DFT results

ZnSnAsP (space group R3m), T/K = 300 by DFT (r2SCAN) → intragranular κ_lat along the a axis (grain size 100 nm) 9.2 W/m-K, b-axis lattice thermal conductivity of a single 100 nm grain 9.2 W/m-K, grain-interior phonon thermal conductivity parallel to c at 100 nm grain size 3.9 W/m-K